formula & space group & theory & result \\
\hline
BaPd₃In₂ & P6/mmm & r2SCAN & density 8.63 g/cm³; energy above competing phases 16 meV/atom; cohesive energy 3.88 eV/atom; states at Fermi level 0.26 per eV per atom \\
YAlSe₃ & P2₁/c & r2SCAN & density 4.23 g/cm³; energy above competing phases 47 meV/atom; cohesive energy 4.61 eV/atom \\
Ca₄As₂S & I4̄2d & r2SCAN+rVV10 & density 3.35 g/cm³; energy above competing phases 11 meV/atom; cohesive energy 4.27 eV/atom \\
La₃IrCu₅ & P6̄m2 & r2SCAN & density 8.19 g/cm³; energy above competing phases 33 meV/atom; cohesive energy 4.56 eV/atom; states at Fermi level 0.63 per eV per atom \\
LaSbS3 & P21/c & r2SCAN & density 4.93 g/cm³; energy above competing phases 41 meV/atom; cohesive energy 4.44 eV/atom \\
Sc₃Ni₂In₄ & P6̄ & r2SCAN & density 6.84 g/cm³; energy above competing phases -28 meV/atom; cohesive energy 3.98 eV/atom; states at Fermi level 0.26 per eV per atom \\
Hg8Zn3VSe12 & P1 & r2SCAN+rVV10 & density 7.23 g/cm³; energy above competing phases 71 meV/atom; cohesive energy 2.42 eV/atom; states at Fermi level 0.07 per eV per atom \\
Sb₅Se & Imm2 & r2SCAN+rVV10 & density 6.56 g/cm³; energy above competing phases 96 meV/atom; cohesive energy 2.76 eV/atom; states at Fermi level 0.50 per eV per atom \\
Hg₂Ge₂As₃P & C2 & r2SCAN+rVV10 & density 6.86 g/cm³; energy above competing phases 44 meV/atom; cohesive energy 2.78 eV/atom; states at Fermi level 0.00 per eV per atom \\
Ba₂CoF₆ & I4/mmm & r2SCAN+U & density 5.46 g/cm³; energy above competing phases 7 meV/atom \\
TaPd₆Ag & P4/mmm & r2SCAN & density 12.53 g/cm³; energy above competing phases -6 meV/atom; cohesive energy 4.75 eV/atom; states at Fermi level 0.59 per eV per atom \\
MnCuZn₆ & P4/mmm & r2SCAN & density 7.85 g/cm³; energy above competing phases 27 meV/atom; cohesive energy 2.06 eV/atom; states at Fermi level 0.27 per eV per atom \\